[DFT (PBEsol)] Ba-In-Ga-Bi compound Ba4InGa3Bi4 [P3m1, trigonal]: formation energy = -0.63 eV per atom
[hybrid DFT (HSE06)] cubic Al3Zr, neutral Zr antisite on the Al site (ZrAl), cell size N_atoms = 32: mean density of states in a window of roughly ±0.4 eV centred on EF = 0.338 states/eV per atom